Simulation summary

Crystal  Symmetry  Case  Functional  Remark  Result
silicon (Si)  -  B_Si-S_Si pair  DFT (r2SCAN)  -  E(+/0) - E_VBM 0.52 eV
BiSbS₃  Pnma, orthorhombic  V_Bi defect  hybrid DFT (HSE06)  further charges may be stable  E(3+/+) - E_VBM 0.45 eV; E_CBM - E(3+/+) 1.40 eV; E(+/3-) - E_VBM 0.95 eV; E_CBM - E(+/3-) 0.91 eV
Bi8Se3  R-3m  -  r2SCAN+rVV10  -  NN Bi–Se separation 2.91 angstrom; shortest Bi–Bi distance 3.03 angstrom
brannerite-type CdV2O6  C2/m  Ni on V's site, in the growth that favours it most  r2SCAN with HSE06 band edges  -  defect formation energy at the valence band maximum (q = -3) 10.53 eV
Ca2Ge3O8  C2/m  Li on Ca's site  r2SCAN with HSE06 band edges  further charges may be stable  zero-phonon line energy E_ZPL for capture of an electron by the defect with charge 0 3.48 eV; relaxation energy for electron capture in charge state 0 1.29 eV; avg. phonon energy (e⁻ capture at q = 0) 65 meV; lower-bound estimate of the Huang–Rhys parameter S for electron trapping in charge state 0 19.9; classical barrier for nonradiative electron capture in the 0 charge state 0.93 eV; emission maximum assuming radiative electron capture by a center of charge 0 2.19 eV
In₄As₃P  Pmm2, orthorhombic  C_As defect, 2g site at (0, 0.25, 0.75), under growth conditions most favorable to the defect  r2SCAN+rVV10 with HSE06 band edges  -  defect formation energy at the valence band maximum (q = 0) 2.82 eV; defect formation energy at the valence band maximum (q = -1) 2.84 eV
vanadium pentoxide (V₂O₅)  C2/m, monoclinic  (001)-oriented surface, O-terminated, with V beneath  DFT (r2SCAN)  -  E_surf 0.13 J/m^2
V₃Ga₂O₈  Cmce, orthorhombic  (010)-oriented surface, O-terminated, with V beneath  DFT (r2SCAN)  -  on-site magnetic moment μ of the outermost V atoms 0.69 μ_B
Al₂Tm₃  P4₂/mnm, tetragonal  (100)-oriented surface, terminated by 2 Tm, with 2 Al beneath  DFT (r2SCAN)  -  E_vac − E_F 3.28 eV
Cd3BeSe4  P-43m  (100) surface, ending in half a plane of Cd over 2 Se, from the bulk band edges  hybrid DFT (HSE06)  -  conduction band minimum below the vacuum level 3.76 eV
CuAl2-type dichromium boride  -  S at infinite dilution  DFT (r2SCAN)  it replaces B  ΔH_sol at saturation 2.27 eV; solute-induced volume change 5.4 Å³ per solute atom
GaAuCu₂Te₄  I4̄2m, tetragonal  (101)-oriented surface, Au-terminated, with Te beneath and, on the other side, Te-terminated, with Cu, Te and Ga beneath  r2SCAN+rVV10  -  averaged surface energy E_surf 0.55 J/m^2; mean tensile surface stress τ (in-plane average) 0.5 N/m